Computed values

With optB88-vdW//r2SCAN+rVV10, we obtain for the reaction BuSH → C4H9S* + H* (by C-H scission; BuSH = butanethiol) on bare Rh(111) (0.99 nm² cell) (remark: r2SCAN+rVV10 missed its lab check on barriers; a lower path may exist; its electronic state is in doubt; r2SCAN+rVV10's magnetism here may be an artefact) an E_a from the adsorbed state of 0.72 eV and a ΔE‡ relative to the separated reactants of -0.90 eV.
Calculations on gaseous AlBrI (name: bromoiodoaluminium) with B2GP-PLYP-D3(BJ)//ωB97X-D3(BJ) yield an IE_ad of 7.31 eV.
With LAK on r2SCAN geometries, we obtain for a Zn atom (bonded to 4 O; 3.92 Å from the defect) at an O vacancy holding one H (charge +1; as H on metal; the missing O was bonded to 2 In and 2 Zn; nearest metals Zn at 1.9 Å, In at 2.1 Å, In at 2.9 Å, Zn at 3.1 Å and Ga at 3.1 Å) in amorphous In-Ga-Zn oxide (In:Ga:Zn = 3:1:2) (remark: such values missed their lab check; a learned potential made the glass) a ⁶⁷Zn C_Q of 28.8 MHz.
With r²SCAN, we obtain for a H interstitial in RhSi [Pnma] (ground-state configuration, H adjacent to 3 Rh and 3 Si) a partial charge on hydrogen from Bader analysis of -0.08 e and a H Bader volume of 2.8 Å³.